| Formula | Symmetry | Case | Method | Surface energy [J/m²] |
|---|---|---|---|---|
| NdGa3(30-31) | P63/mmc | - | r²SCAN | 1.1 |
| stannite copper zinc germanium selenide(112) | I-42m | - | r²SCAN | 0.5 |
| Nb4FeP(312) | I422 | - | r²SCAN | 2.5 |
| La4AuGe3(111) | Pmm2 | - | r²SCAN | 0.8 |
| SrZn15Si8O32(010) | P1 | - | r²SCAN | 0.9 |
| AgCdInS3(010) | Cm | - | r²SCAN+rVV10 | 0.5 |
| LiRh2Si2 | P4/mbm | (201) surface | r²SCAN | 1.4 |
| CaYBiSe4(001) | Pnma | - | r²SCAN+rVV10 | 0.5 |